Calculated properties

crystal  symmetry  system  functional  remark  result  expt.
In5GaN4As2  P31m  Se substituting for As, 1 in 6  GGA-PBEsol  doubtful  substitution energy E_sub -0.8 eV  -
MgZn₅O₆  P3m1  neutral interstitial H atom, supercell size: 36 atoms  WC  -  calculated max. energy gap near EF 0.696 eV; calculated E_gap (HOMO-LUMO) 0.000 eV  -
pyrite-type SiP₂  -  neutral Si-site vacancy, in the phosphorus-rich limit, using a cell of 24 atoms  GGA-PBEsol  -  defect formation enthalpy ΔHf 2.5 eV  -
Si₄C₂SnGe  Pm  -  GGA-PBEsol  -  V/N 17 A^3/atom  -
Al₂PAs(112̄0) surface  P3m1  11.9 Å thick film  GGA-PBE  -  electron affinity χ 3.9 eV  -
MoSeTe  P6̄m2  neutral Se-site vacancy, vs. pure elements, 24 atoms/cell  LDA  -  defect formation enthalpy ΔHf 3.6 eV  -
FeCo₂Ni₂Pd₃  Pm  -  vdW-DF-cx  -  net magnetization 1.1 Bohr magnetons per atom  -
corundum-type Ti₂O₃(101̄1) surface  R3̄c  4.2 Å thick film  GGA-PBEsol  -  electron affinity χ 3.4 eV  -
Sb₄S₃Se₃  Pmn2₁  two-dimensional (2D) nanosheet, layer count 2  SevenNet-0+D3(BJ) (machine-learned potential)  -  energy of cleavage 0.5 J m⁻²  -
SrTl  P4/mmm  Ba substituting for Sr, under +2.4% of biaxial strain in the (001) plane, 1 in 16  GGA-PBE  -  density of states within about 0.4 eV of the Fermi energy 0.578 states/eV per atom  -
Zr₂CN(112̄0) surface  R3̄m  6.5 Å thick film  r²SCAN  -  electron work function 3.1 eV  -
ZrWC₂  -  (112̄0)-cut slab, approximately 9 Å thick, indexed in the ordered unit cell, with Ta on the outermost W sites  r²SCAN  -  density of states within about 0.2 eV of the Fermi energy 0.456 states/eV per atom  -
IrCu₅Al₄  C2/m  -  PET-OMat-S (machine-learned potential)  -  lowest zone-centre optic mode frequency (negative when imaginary) 75.47 cm^-1  -
Ba₂TiO₄  I4/mmm  neutral Ti-site vacancy, vs. pure elements, 35 atoms/cell  MACE-MPA-0+D3(BJ) (machine-learned potential)  -  defect formation enthalpy ΔHf 13.6 eV  -
LiBeAs(100) surface  P4/nmm  5.6 Å thick film  HSE06@PBE  -  electron affinity χ 3.5 eV  -
WMoO₆  Amm2  -  rev-vdW-DF2  -  V/N 13 A^3/atom  -
W₂MoReS₈  Pmm2  -  GFN1-xTB (tight binding)  doubtful: it relaxed to a cell whose proportions differ from the given one's by over 8%  density of states within about 0.4 eV of the Fermi energy 0.216 states/eV per atom  -
zinc-blende SiGe(110) surface  -  17.7 Å layer with hydrogen surface passivation  LAK  -  electron affinity χ 3.3 eV  -
rhombohedral SbI3  R-3  -  HSE  doubtful: the step to a band edge, which was taken from another method's bands, may not hold here  calculated band gap 2.6 eV  band gap = 2.3 eV
PbF2  Fm-3m  (111) surface, 6.8 Å film  GGA-PBEsol  -  average nearest-neighbor distance 2.410 angstrom; extent of the slab's atomic coordinates along the surface normal 4.624 angstrom; minimum atomic pair distance r_min 2.369 angstrom  -
SnGe₂SeTe₂(010) surface  Cm  8.5 Å thick film  PW91  -  calculated band gap 0.8 eV  -
AuCo2NiSn4  P2/m  -  r²SCAN  doubtful: it includes the strain energy of another functional's geometry  formation energy from the elements 0.0 eV/atom  -
CrSe2  P63/mmc  neutral Cr vacancy, under +1% of biaxial strain in the (0001) plane, 24-atom cell, Se-rich  SevenNet-0 (machine-learned potential)  doubtful: it includes the strain energy of another functional's geometry  defect formation enthalpy ΔHf 1.3 eV  -
C11b FeAl₂(100) surface  -  4.5 Å thick film  MEAM (force field)  -  γ_surf 1.5 J m⁻²  -
InGaAl₂N₄  Cm  neutral Al-on-Ga antisite defect, supercell size: 32 atoms  PW91  -  calculated max. energy gap near EF 1.844 eV; calculated E_gap (HOMO-LUMO) 1.844 eV  -
Hf2Si3C5  P3m1  Zr substituting for Hf (site 1 of 2), 1 in 8  r²SCAN  -  lattice parameter a 3.269 angstrom; cell length c 13.56 angstrom; average bond length at the dopant site (4 nearest neighbors) 2.120 angstrom; lattice volume change on a per-atom basis 0.202 %  -
zinc-blende GaAs  F-43m  (110) surface, 10.0 Å film  GGA-PBEsol  -  calculated band gap 0.7 eV  bulk GaAs (F-43m): band gap = 1.42 eV (300 K, bulk)
NbC  -  (001)-cut slab, film thickness ~11 Å  GGA-PBE  -  electron work function 3.7 eV  -
orthorhombic GeS  Pnma  -  LDA  -  conduction-band effective mass 0.26 m_0  -
Pb4SnS2Te3  R-3m  -  MACE-MPA-0 (machine-learned potential)  -  lowest zone-centre optic mode frequency (negative when imaginary) -59.93 cm^-1  -
CoAl(100) surface  Pmmn  8.0 Å thick film  GGA-PBE  -  γ_surf 1.9 J m⁻²  -
KSrVO₄  Pnma  Y-for-Sr substitution, on 1 of 4 sublattice sites  rSCAN  doubtful: it includes the strain energy of another functional's geometry  substitution energy E_sub 0.1 eV  -